DFT results

compound; case; functional; remark; result
HfCl4 on the chlorinated (-111) surface of monoclinic HfO2, carrying 2.3 terminal and 6.9 bridging Cl per nm²; coverage 0.76 × 10¹⁴ cm⁻², molecular state; RPA+rSE@PBEsol//r2SCAN+rVV10; not checked against measurements; Ead (negative values indicate attraction to the surface) -0.59 eV
CH3CH2CH2(ads) on PtSi(011) (b < a < c setting) with outermost Si layer; -; RPBE//rev-vdW-DF2; the same calculation in rev-vdW-DF2 missed its lab check; formation energy referenced to gas-phase CH4 and H2 1.42 eV
the reaction CHNC* → CH* + CN* on Mo(111); -; harmonic transition-state theory on optB88-vdW//rev-vdW-DF2; the same calculation in rev-vdW-DF2 missed its lab check on barriers; "200 °C forward rate constant, log10(k/s⁻¹) 6.1; 300 °C forward rate constant, log10(k/s⁻¹) 7.3; 400 °C forward rate constant, log10(k/s⁻¹) 8.2; log10 of the reverse rate coefficient in s⁻¹ per surface site at 300 °C, for unit coverages of the reacting species -1.6"
gaseous ZnMe(StBu); name: (tert-butanethiolato)(methyl)zinc; binary-encounter-Bethe (BEB) theory on Hartree-Fock orbitals with an ωB97M-V threshold; not checked against measurements; "rate coefficient for ionization by electron impact (Maxwell–Boltzmann distribution, k_BT_e = 2 eV) 6.9e-16 m³/s; rate coefficient for ionization by electron impact (Maxwell–Boltzmann distribution, k_BT_e = 3 eV) 4.8e-15 m³/s; rate coefficient for ionization by electron impact (Maxwell–Boltzmann distribution, k_BT_e = 5 eV) 2.9e-14 m³/s; rate coefficient for ionization by electron impact (Maxwell–Boltzmann distribution, k_BT_e = 10 eV) 1.4e-13 m³/s"
aqueous-phase [Sn(C3H4N2)(OH)(H2O)]+; "distorted trigonal pyramidal, singlet, ligand bound by 1 ring N, protonated at ring N; ligand, in any protonation state: imidazole"; B3LYP-D4/C-PCM with no outer waters; -; "Sn–N(ring) distance 2.263 Å; length of the Sn–O(H) bond 2.064 Å; r(Sn–O_water) 2.382 Å"
H/Si(100)-(2×1) (two H per dimer, one on each atom); one impact of a neutral 25 eV Ar atom, incident along the normal, on a line that passes 0.35 Å from H 1.4 Å above the top and 0.28 Å from Si at the top, slab at 0 K, depths below the host's highest atom, negative above it; r2SCAN molecular dynamics; one trajectory, not a mean; "projectile KE after 1.2 fs 25.00 eV; projectile KE after 7.1 fs 24.86 eV; projectile KE after 13.1 fs 23.81 eV; projectile KE after 19.6 fs 20.01 eV; projectile KE after 26 fs 16.64 eV; projectile KE after 33.2 fs 7.36 eV"
the gas-phase dissociation TiF(OH)3 → Ti(OH)3 + F; -; ωB97M-V//ωB97X-D3(BJ); not checked against measurements; bond dissociation energy D_0 5.65 eV
reaction Ti(N(CH3)2)2(NH2)Cl2* → Ti(N(CH3)2)2(NH)Cl2* + H* on N/Ti-terminated TiN(100); -; harmonic transition-state theory on r2SCAN+rVV10//rev-vdW-DF2; the same calculation in rev-vdW-DF2 missed its lab check on barriers; "200 °C forward rate constant, log10(k/s⁻¹) 1.6; 300 °C forward rate constant, log10(k/s⁻¹) 3.5; 400 °C forward rate constant, log10(k/s⁻¹) 4.9; log10 of the reverse rate coefficient in s⁻¹ per surface site at 300 °C, for unit coverages of the reacting species 5.5"